Simulation summary

With DFT (PBEsol), we obtain for the (110) surface of Ru2CoSn [Fm-3m] (6.5 Å film) a net spin moment of 0.5 Bohr magnetons per atom.
Calculations on a substitutional Bi impurity at the Se site (site 2 of 3) in InGa3TeSe3 [P3m1] (8.33% Bi) with PBE+D3(BJ)-ATM (remark: doubtful) yield a total spin moment m_s of the cell of 0.444 μB and a max. atomic spin moment m_s of 0.043 μB.
Calculations on the (100) surface of KNa2AsO4 [I-42m] (14.3 Å film) with DFT (PBEsol) yield an ionization potential of 6.2 eV.
Calculations on a neutral Bi-on-Tl antisite in TlBiSe2 [R-3m] (28-atom cell) with DFT (PBE) yield a max. atomic spin moment m_s of 0.000 μB.
With r2SCAN+rVV10, we obtain for the (110) surface of rock-salt PbSe [Fm-3m] (13.2 Å film) a conduction band minimum below the vacuum level of 3.6 eV. When PbSe (Fm-3m) is measured, the electron affinity is 4.2 eV.
With PET-OMAD-S (machine-learned potential), we obtain for Cd3Hg3S3Te2Se [P31m] a formation enthalpy of -0.3 eV/atom.
With DFT (PBE), we obtain for the (110) surface of LiAgCl2 [P4/mmm] (8.0 Å film) a computed band gap E_g of 1.4 eV.
Calculations on Si substituting for Al (site 3 of 3) in ScAlN2 [Cm] (1 in 9) with DFT (r2SCAN) yield a computed largest energy gap near the Fermi level of 1.254 eV and a computed occupied-unoccupied gap of 0.000 eV.
Calculations on a substitutional Pb impurity at the Al site (next to 3 As and 1 P) in Al2PAs [R3m] (under +0.5% of biaxial strain in the (0001) plane ({111} on the underlying cubic axes), 1 in 14) with MS2 (remark: doubtful: it includes the strain energy of another functional's geometry) yield a substitutional energy of 2.9 eV.
Calculations on a substitutional In impurity at the Ge site (site 2 of 3) in Ge3Bi2Te6 [Cm] (1 in 9) with DFT-LDA yield a D(E) averaged from about 0.4 eV below to about 0.4 eV above E_F of 0.219 states/eV per atom.
With DFT (PBE), we obtain for the (100) surface of TaWSi4 [C2/m] (16.0 Å film) a workfunction of 4.3 eV.
Calculations on Ca2Be4As3P [P1] with DFT (r2SCAN) yield a unit cell dimension a of 3.842 Å, a unit cell dimension b of 6.651 Å and a c lattice constant of 7.758 Å.
With PBE+rVV10L, we obtain for the (0 0 1) facet of dicobalt phosphide [Pnma] (6.5 Å film) (remark: doubtful: it includes the strain energy of another functional's geometry) a specific surface energy of 2.3 J/m².
Calculations on neutral Cu at an interstitial site in α-tellurium(IV) oxide (24-atom cell, O-rich) with MACE-MPA-0+D3(BJ) (machine-learned potential) yield an E_f of 1.8 eV.
With rev-vdW-DF2, we obtain for the (001) surface of CrB [Cmcm] (5.8 Å film) a workfunction of 5.0 eV. Experiment gives CrB (Cmcm) a work function of 3.03 eV (298 K).
Calculations on the (11-20) facet of Pb2SSe [R-3m] (4.2 Å film) with DFT (PBEsol) yield a conduction band minimum below the vacuum level of 3.2 eV.